{"formula": "V₈Al₃Ga", "sg": "Immm", "xc": "r2SCAN", "mean Al–neighbor distance (10 nearest neighbors) [Å]": 2.718}